At the r²SCANh level, tetragonal Bi2MnO4 [P42/mbc, no. 135] shows a calculated smallest valence-to-conduction band separation at the same k-point of 1.92 eV, a calculated energy gap including spin-orbit interaction of 1.80 eV, a density ρ of 7.56 g/cc and an energy relative to competing phases of 42 meV/atom.
At the DFT (r2SCAN) level, a (001)-oriented tetragonal ScWN surface [P4/nmm, no. 129] shows an electron work function of 2.47 eV.
At the r²SCAN+U level, rhombohedral AgFe(CO3)(SeO3) [R3, no. 146] shows a modulus of rigidity of 33 GPa and a Young's modulus of 88 GPa.
According to DFT (r2SCAN), a (103)-oriented surface of monoclinic strontium calcium orthosilicate (SrCaSiO4) [P21/c, no. 14] has a surface energy of 0.95 J m⁻².
At the DFT (r2SCAN) level, a (001)-oriented tetragonal Hf3Te2 surface [I4/mmm, no. 139] shows an electron work function of 4.04 eV.
At the r²SCAN+rVV10 level, orthorhombic MgZn8As2Se6 [Imm2, no. 44] shows a density ρ of 5.18 g/cc and a crystal binding energy relative to isolated atoms of 2.88 eV atom⁻¹.
According to DFT (r2SCAN), hexagonal Pr7Hf3H3Se15 [P63/m, no. 176] has an average volume per atom of 22.8 Å³/atom.
At the the study of doping limits (r²SCAN, against HSE06's band edges) level, orthorhombic Hf2ZrN4 [Cmcm, no. 63] shows an n-type doping limit below the conduction band minimum of -1.49 eV and a p-type pinning energy relative to the VBM of 0.37 eV.
According to DFT (r2SCAN), a (10-11)-oriented rhombohedral W3Te3Se surface [R-3, no. 148] (remark: on (10−11), nearest to Te) has a H2 dissociation barrier starting from the gas-phase molecule at the r2SCAN level of 1.73 eV.
According to DFT (r2SCAN), tetragonal Nb8FeSi3 [P422, no. 89] has a formation enthalpy of -0.47 eV atom⁻¹.
At the r²SCAN+rVV10 level, a (130)-oriented tetragonal Sr8PtBi5 surface [I-4, no. 82] shows a surface energy of 0.62 J m⁻².
According to DFT (r2SCAN), orthorhombic silver metagermanate (Ag2GeO3) [P212121, no. 19] has a formation enthalpy of -0.98 eV atom⁻¹.